neutral V atom interacting with a neutral Lu atom in vacuum, lowest electronic state found, relative to the separate atoms by scalar-relativistic LDA (remark: not checked against measurements) => E$_{int}$ at R = 0.3 Å 9107.5 eV, E$_{int}$ at R = 0.35 Å 6052.5 eV, E$_{int}$ at R = 0.4 Å 4111.1 eV, E$_{int}$ at R = 0.45 Å 2846.6 eV, E$_{int}$ at R = 0.5 Å 2021.9 eV, E$_{int}$ at R = 0.6 Å 1089.0 eV